Computed values

We ran hybrid DFT (HSE06) on Ir on Hf's site in monoclinic HfO2 (space group P21/c) (charge 0, spin 1/2, about C1 symmetry, nucleus: Hf with 7 O at 2.04 to 2.22 Å, 3.18 Å from the atom with the most spin) (remark: hardly checked against measurements for such a metal; the isotropic part lacks core polarization) and found that its isotropic ¹⁷⁷Hf hyperfine coupling a is 20.4 MHz and its axial ¹⁷⁷Hf hyperfine coupling b (A∥ = a + 2b) is 1.08 MHz.

When the V_O–F_O center in hafnon (hafnium orthosilicate) (charge -2, spin 1/2, about Cs symmetry, nucleus: Hf with 6 O at 2.09 to 2.33 Å and 1 F at 2.23 Å, 3.4 Å from the atom with the most spin) is calculated with hybrid DFT (HSE06) (remark: hardly checked against measurements for such a metal; the orbital term is left out, and may be large; the isotropic part lacks core polarization), the isotropic ¹⁷⁷Hf hyperfine coupling a is -15.5 MHz and the axial ¹⁷⁷Hf hyperfine coupling b (A∥ = a + 2b) is -0.58 MHz.

When Pt_Hf in ordered Hf0.5Zr0.5O2 (space group Pc) (polar orthorhombic phase, Hf and Zr in alternate (001) planes, charge -3, spin 1/2, about C1 symmetry, nucleus: Hf with 7 O at 1.99 to 2.29 Å, 3.21 Å from the atom with the most spin) is calculated with PBEsol on HSE06 geometries (remark: hardly checked against measurements for such a metal; this charge is never the stable one; the isotropic part lacks core polarization), the isotropic ¹⁷⁷Hf hyperfine coupling a is -4.33 MHz and the axial ¹⁷⁷Hf hyperfine coupling b (A∥ = a + 2b) is -0.22 MHz.

We ran PBEsol on HSE06 geometries on the O_N–Hf_Al center in wurtzite aluminum nitride (space group P63mc) (charge -1, spin 1/2, about Cs symmetry, nucleus: Hf with 1 O at 2.08 Å and 4 N at 2.09 to 2.84 Å, part of the defect and with the most spin) (remark: hardly checked against measurements for such a metal; the orbital term is left out, and may be large; the isotropic part lacks core polarization) and found that its isotropic ¹⁷⁷Hf hyperfine coupling a is 9.34 MHz and its axial ¹⁷⁷Hf hyperfine coupling b (A∥ = a + 2b) is -11.4 MHz.

We ran PBEsol on HSE06 geometries on F on O's site next to Hf on Zr's site in monoclinic ZrO2 (space group P21/c) (charge 0, spin 1/2, on the O site with 3 Zr at a mean 2.09 Å, about C1 symmetry, nucleus: Hf with 6 O at 2.04 to 2.24 Å and 1 F at 2.12 Å, part of the defect, 4.18 Å from the atom with the most spin) (remark: hardly checked against measurements for such a metal; the isotropic part lacks core polarization) and found that its isotropic ¹⁷⁷Hf hyperfine coupling a is -0.47 MHz and its axial ¹⁷⁷Hf hyperfine coupling b (A∥ = a + 2b) is -0.09 MHz.

We ran PBEsol on HSE06 geometries on the V_O–Hf_Ge center in alpha-quartz germania (space group P3121) (charge +1, spin 1/2, about C1 symmetry, nucleus: Hf with 5 O at 1.88 to 2.40 Å, part of the defect, 4.49 Å from the atom with the most spin) (remark: this charge is never the stable one; the isotropic part lacks core polarization) and found that its isotropic ¹⁷⁷Hf hyperfine coupling a is 1.14 MHz and its axial ¹⁷⁷Hf hyperfine coupling b (A∥ = a + 2b) is 0.04 MHz.

We ran r2SCAN on HSE06 geometries on the V_La–Hf_La center in hexagonal lanthana (space group P-3m1) (charge +1, spin 1/2, about C1 symmetry, nucleus: Hf with 6 O at 2.09 to 2.17 Å, part of the defect, 3.99 Å from the atom with the most spin) (remark: a lower, rearranged state exists; the isotropic part lacks core polarization) and found that its isotropic ¹⁷⁷Hf hyperfine coupling a is -0.53 MHz and its axial ¹⁷⁷Hf hyperfine coupling b (A∥ = a + 2b) is 0.03 MHz.